Crystal  Space group  Case  Functional  Remark  Result
wet-etch step in which aqueous OH⁻ breaks the Si-Ge bond of the SiGe cluster model Si(OH)3-GeH3  -  associative attack at 1 molar etchant, with 3 more water molecules included explicitly  ωB97M-V/SMD//B3LYP-D4  this method missed its lab check; the change with temperature is unreliable; ωB97M-V's barriers for Ge and SiGe are far above those from measured etch rates  largest free energy barrier at 80 °C measured from the reactants or any preceding minimum 53.2 kJ/mol; log10 k (Eyring, per bond, k in s⁻¹, 80 °C, 1 M etchant) 5.0
the reaction SiHCl3* → SiCl3* + H* on Si-terminated Mo5Si3(110)  -  -  rev-vdW-DF2  not checked against measurements  Δ_rE for separately adsorbed species -1.29 eV
amorphous GaZnO_x (Ga/Zn = 1/5)  -  O atom (bonded to 1 Ga and 2 Zn; 3.81 Å from the defect) at interstitial H (charge +1; as a hydroxyl; nearest metals Zn at 2.4 Å, Zn at 2.4 Å, Zn at 2.6 Å, Zn at 2.8 Å and Zn at 2.8 Å)  DFT-r2SCAN  such values missed their lab check; a learned potential made the glass; includes a lasting rearrangement of the glass  oxygen-17 quadrupolar coupling C_Q 4.34 MHz; η (EFG) 0.07
bixbyite In2O3  Ia-3  Hg on In's site, in its lowest form at each charge  DFT-HSE06  not checked against measurements  relaxation volume in charge state 0 4.5 Å^3
reaction RuBr4⁺(g) → RuBr3(g) + Br⁺(g)  -  -  ωB97M-V//ωB97X-D3(BJ)  not checked against measurements  D(0 K) 4.32 eV
N dangling bond (backed by two Si) near the interface of nitrided SiO2 on Si0.75Ge0.25(110) strained to Si  -  0.3 Å into the amorphous SiO2 from interface 2, total charge 0, reaction: N-H → bare N + H in a nearby bond  HISS + transition-state theory with a kT/h prefactor  one path at one site in one model; the atom ends bonded to another, not bare; the bonds that change differ from those named; not checked against measurements  common logarithm of the zero-point-corrected back-reaction rate in s⁻¹ at 125 °C -19.3; common logarithm of the zero-point-corrected back-reaction rate in s⁻¹ at 400 °C -5.9
clean Mo(110)  -  surface Mo atom (bonded to H and 10 Mo, and to 2 C of the adsorbate; 0.1 Å above the adsorbate-free surface's top heavy atom; one of 2 alike) beside the adsorbed product of the step ZnEt* → Zn* + Et* (earlier: ZnEt2 dissociates at its bond to Et), coverage 0.89 × 10¹⁴ cm⁻²  r2SCAN+rVV10  the product may have lower forms  d(Mo–H) 2.05 Å; minimum bond distance r_min(Mo–Mo) 2.70 Å; longest Mo–Mo bond length 3.17 Å; closest Mo–C contact distance to the adsorbate 2.26 Å; length of the longest molybdenum–carbon bond to the adsorbed species 2.52 Å
clean Co(0001)  -  Mo atom (in MoO2; bonded to 2 O, and to 3 Co of the surface) of the adsorbed product of the step MoO2Cl* → MoO2* + Cl* (earlier: MoO2Cl2 dissociates at its bond to Cl), coverage 1.19 × 10¹⁴ cm⁻²  RPBE ΔSCF on r2SCAN+rVV10 geometries  its lab check passed, but had no case like this; its calibration, in a metal, may not carry over; the product may have lower forms; less sure for a transition metal in a compound  Mo 3d5/2 binding energy (referenced to the Fermi level, calibrated to one measured line) 228.43 eV
gas-phase dissociation GeMe3(NH2) → GeMe3 + NH2  -  -  ωB97M-V//ωB97X-D3(BJ)  not checked against measurements  bond strength (BDE, 0 K) 3.79 eV
single Ca atom on freestanding 1H-MoS2 monolayer with two adjacent S vacancies in the top S layer  -  saddle-point geometry for through-sheet diffusion  r2SCAN+rVV10  -  Δz from the sheet mid-plane (positive upward) 0.25 Å; atoms-in-molecules (AIM) charge on Ca 1.25 e; μ_Ca (Hirshfeld) 0.05 μB; total magnetisation 0 μB; minimum Ca–S separation 2.57 Å; minimum Ca–Mo separation 2.68 Å
amorphous InGaZnO4  -  O atom (bonded to 2 In and 2 Zn; 2.60 Å from the defect) at an O vacancy holding two H (charge +2; as one H on metal and a hydroxyl; the missing O was bonded to 1 In and 2 Ga; nearest metals Ga at 1.9 Å, Ga at 2.1 Å, In at 2.3 Å, Zn at 2.9 Å and Zn at 3.1 Å)  DFT-r2SCAN  not checked against measurements; a learned potential made the glass; includes a lasting rearrangement of the glass; without the cell's charged background, about 0.2 eV higher per unit of positive charge; with the core hole its sign may differ  O 1s BE shift (initial state only) vs. mean O BE of the defect-free film 0.02 eV; defect-induced initial-state shift in the O 1s binding energy of the same atom -0.06 eV
reaction RuCl3* → RuCl2* + Cl* on Ru/Si-terminated CsCl-type RuSi(110)  -  -  optB88-vdW//rev-vdW-DF2  the same calculation in rev-vdW-DF2 missed its lab check; the saddle has no imaginary mode on a rigid slab  activation energy from the adsorbed reactant 0.35 eV
third intermediate in the aqueous cleavage of the Ge-N bond of Ge(OH)3-NH2 (a cluster model of the oxidised surface of a nitride of Ge) by OH⁻  -  3 further explicit waters, etchant at 1 mol/L, associative path; at this point: adduct  ωB97M-V/SMD//B3LYP-D4  -  Wiberg bond index (WBI) for the Ge-N bond to the departing group 0.38; IAO partial charge of the central Ge 1.66 e; leaving-nitrogen IAO charge -0.75 e
Sc + Hg system (two neutral atoms in free space)  -  classical trajectories on the repulsive branch of the lowest potential curve found, at the stated c.m. energy  scalar-relativistic r2SCAN  not checked against measurements  MTCS at 100 eV 4.62 Å²; MTCS at 300 eV 2.86 Å²; MTCS at 1000 eV 1.58 Å²; MTCS at 3000 eV 0.838 Å²
B1 magnesium oxide  -  migration of the germanium interstitial, path: the lowest for long-range travel, charge +2  DFT-r2SCAN  not checked against measurements  lowest principal component of the activation elastic dipole tensor, transition state minus the orientation average of the ground state (positive if the crystal expands) -8.8 eV; intermediate principal value of the saddle-point elastic dipole tensor relative to the orientation-averaged ground state (positive = expansive) 6.2 eV; ΔP_max, largest principal elastic dipole of the transition state after subtracting the orientation-averaged ground-state dipole (positive for dilatation of the crystal) 14.0 eV
perovskite SrTiO3 with 1 Zn for Ti and 2 La for Sr in 8 formula units  -  lowest arrangement found, stress-free, space group P1, pseudocubic axes a ≤ b ≤ c  DFT-PBEsol  not checked against measurements; the cell is polar, so this may be a frozen ferroelectric's response; omits the quantum motion that keeps real SrTiO3 non-polar; includes local shifts around the defects  ionic polarisation using formal charges 13.5 μC/cm²
decomposition of adsorbed CHC to adsorbed CH and adsorbed atomic carbon on Al/Ni-terminated NiAl(110)  -  -  harmonic transition-state theory on optB88-vdW//rev-vdW-DF2  the same calculation in rev-vdW-DF2 missed its lab check on barriers; the saddle has no imaginary mode on a rigid slab  decadic logarithm of the forward rate coefficient in s⁻¹ at 200 °C -2.1; decadic logarithm of the forward rate coefficient in s⁻¹ at 300 °C 0.5; decadic logarithm of the forward rate coefficient in s⁻¹ at 400 °C 2.3; log10 k_b (s⁻¹ per site, unit coverages) at 300 °C 3.2
dissociation of adsorbed CH2N into adsorbed CH2 and N on the Al/Ir-terminated IrAl(110) surface  -  -  rev-vdW-DF2  not checked against measurements  Δ_rE for separately adsorbed species 0.85 eV
HF on an a-Si3N4 slab with 4.3 NH2 and 4.3 NH per nm²  -  0.86 intact molecules per nm²  r2SCAN+rVV10  not checked against measurements; one small patch, and a learned potential made the glass; the surface is metastable, as it has a lower form  adsorption energy (negative if bound) -1.00 eV
wet-etch reaction in which aqueous HF cleaves the Si-O bond of Si(OH)3-OPO(OH)2 (a molecular model of phosphosilicate glass)  -  associative attack at 1 molar etchant, with 3 more water molecules included explicitly  DLPNO-CCSD(T)/CBS//B3LYP-D4 plus ωB97M-V/SMD solvation  this method missed its lab check  largest free energy barrier at 25 °C measured from the reactants or any preceding minimum 36.7 kJ/mol; log10 k (Eyring, per bond, k in s⁻¹, 25 °C, 1 M etchant) 6.4
ordered Hf0.5Zr0.5O2  Cmmm  scandium replacing hafnium, Δμ_i = 0 for all elements, relative to the elemental phases  rev-vdW-DF2 with HSE06 band edges  not checked against measurements  ΔH_f (E_F = E_VBM + E_g/2) 0.61 eV; preferred defect charge q with the electron chemical potential at mid-gap -1 e
amorphous Al2O3 with 7.2 OH per nm²  -  reaction C6H5FN* + H* → FC6H4NH2 at a full inhibitor layer of FC6H4NH2 (bound by FC6H4NH2 + OH* → C6H5NF* + H2O; 3.6 per nm²), 1.11 nm² cell  r2SCAN+rVV10  one patch of a glass that a learned potential made; the slab has a lower form  atoms-in-molecules (AIM) charge of the reacting O atom at the transition state -1.58 e; atoms-in-molecules (AIM) charge of the reacting Al atom at the transition state 2.58 e; atoms-in-molecules (AIM) charge of the reacting H atom at the transition state 0.57 e; atoms-in-molecules (AIM) charge of the reacting N atom at the transition state -1.36 e
Al(CH3CH(CH2)CH3)2* + TaF5* → Al(CH3CH(CH2)CH3)2F* + TaF4* on the Al-terminated Al3Ta(110) surface  -  -  r2SCAN+rVV10//rev-vdW-DF2  the same calculation in rev-vdW-DF2 missed its lab check; the top lies below the separated reactants or products  E_a relative to separately adsorbed reactants -0.05 eV
fluorinated wurtzite ZnO(0001), with 5.6 bridging F per nm², after replacing 5.5 O per nm² by 2 F each  -  1.08 nm² cell  RPBE//r2SCAN+rVV10  the polar slab has an unscreened field  vacuum potential energy step change from the unmodified surface, relative to the deep-slab potential 0.91 eV
dissociative (e,2e) ionization of gas-phase GaCl(PH3) to PH3⁺ and neutral GaCl  -  -  PBE0-D3(BJ)//ωB97X-D3(BJ)  not checked against measurements  0 K thermochemical threshold energy 9.91 eV
hydroxylated (101) surface of α-cristobalite SiO2, 4.9 OH nm⁻², all single silanols  -  reaction O-Zr(NMe2)3* → O-Zr(NMe2)(NMeCH2)* + HNMe2 (hydrogen transfer between ligands; following O-H* + Zr(NMe2)4 → O-Zr(NMe2)3* + HNMe2; the grafted Zr is bonded to one O and one OH of the surface), 1.63 nm² supercell  HSE06-D3(BJ)//r2SCAN+rVV10  not checked against measurements; a lower path may exist; other bonds change too  E_a,rev (from adsorbed products) 1.03 eV
cleavage of the Si–Cl bond in SiCl(OH)2-Cl by aqueous HF  -  associative attack at 1 molar etchant, with 3 more water molecules included explicitly  r2SCAN-D4/SMD//B3LYP-D4  this method missed its lab check; the change with temperature is unreliable  log10 k (Eyring, per bond, k in s⁻¹, 80 °C, 1 M etchant) 5.3
B + In system (two neutral atoms in free space)  -  spin treatment: unrestricted, state: lowest found  scalar-relativistic r2SCAN  -  spin-squared expectation value ⟨S²⟩ at 1.5 Å 2.01; spin-squared expectation value ⟨S²⟩ at 1.6 Å 2.07; spin-squared expectation value ⟨S²⟩ at 1.8 Å 2.16; spin-squared expectation value ⟨S²⟩ at 2 Å 2.12
zinc-blende AlP  F-43m  interstitial Mo  DD-RSH-CAM  -  nearest-neighbour Mo–Al distance, charge state +3 2.63 Å; nearest-neighbour Mo–Al distance, charge state +2 2.52 Å; nearest-neighbour Mo–Al distance, charge state +1 2.50 Å; nearest-neighbour Mo–Al distance, charge state 0 2.48 Å
amorphous AlOF  -  reaction Al* + 3 F* + SiI4(g) → Al vacancy + AlF2I(g) + SiFI3(g) at a top Al atom (originally bonded to 4 F and 2 O), reconstructed surface, 1.39 nm² cell  rev-vdW-DF2//r2SCAN+rVV10  r2SCAN+rVV10 missed its lab check on which materials etch; one site of one small amorphous model  ΔE_rxn per atom removed (overall reaction) 4.51 eV
Mo adatom on Al(111)  -  -  transition-state theory on RPBE with r2SCAN+rVV10's prefactor  the same calculation in r2SCAN+rVV10 missed its lab check on barriers; a lower route may have been missed; a lower site may have been missed; functionals disagree on its spin; the prefactor is assumed, and may be tenfold off  Γ_ex per path for adatom exchange with a surface atom at 25 °C 1.7e+10 s⁻¹; Γ_ex per path for adatom exchange with a surface atom at 100 °C 5e+10 s⁻¹; Γ_ex per path for adatom exchange with a surface atom at 250 °C 1.7e+11 s⁻¹
hydrogen-terminated silicon (100)-(2×1) with one hydrogen atom at each end of every dimer  -  loss peak (mostly the Si-H stretch of SiH bonded to three Si) in the infrared difference spectrum (after less before, reacting groups only, field normal to the surface, 20 cm-1 line width) of the step Si-H* + SiMe3Cl → Si-SiMe3* + HCl, 1.2 nm² surface cell  r2SCAN+rVV10  not checked against measurements; this method's intensities are noisy on Si and Ge, and weak ones by twofold or more; the product may have lower forms  I_IR lost per cell (one line of equal height) 36 km/mol